[HSE06, with r2SCAN's spin-orbit correction] magnesium indium sulfide (Fd-3m): calculated photodiode band gap = 2.74 eV
[r2SCAN+rVV10] LiTlSe (P4/nmm): shear modulus G = 7 GPa, E-modulus = 20 GPa
[r2SCAN+rVV10] Y3ThBi4 (Cmmm): average volume per atom = 31.8 Å³ per atom
[isotropic Eliashberg theory in r2SCAN] Li13Ag3 (Amm2): Tc (iso. Eliashberg, r2SCAN, incl. any SOC correction) = 0.3 K
[DFT (r2SCAN)] Mg3AsN (Pnma): formation enthalpy = -0.89 eV/atom
[hybrid DFT (HSE06)] VSbO4 (Pbcn): calculated smallest direct band-gap energy Eg,dir = 3.17 eV, calculated band gap with SOC = 3.14 eV
[DFT (r2SCAN)] CaLaN4 (I4_1/amd): shear modulus G = 42 GPa, E-modulus = 112 GPa
[DFT (r2SCAN)] Na3Zn2SbO6 (C2/m): net magnetic moment μ = 0.00 μB per atom